Compound & Method & Remark & Formation energy (gas-phase references: CH$_4$, NH$_3$, H$_2$) [eV] \\
\hline
CNC(CH2)NC on Rh(111) & optB88-vdW//rev-vdW-DF2 & the same calculation in rev-vdW-DF2 missed its lab check & 5.88 \\